Calculated properties

## gaseous ZrCp(OH), name: (cyclopentadienyl)(hydroxo)zirconium
ωB97M-V//ωB97X-D3(BJ) results
remark: not checked against measurements
vertical ionization energy: 5.66 eV
adiabatic ionization energy: 5.64 eV
vertical electron affinity: 0.09 eV

## orthorhombic tantalum nickel selenide, structure optimized with r2SCAN, axes chosen so that c > b > a
r2SCAN meta-GGA results
remark: without dispersion, so weakly bound layers or chains may lie too far apart
mean Fermi velocity: 2.85 ×10⁵ m/s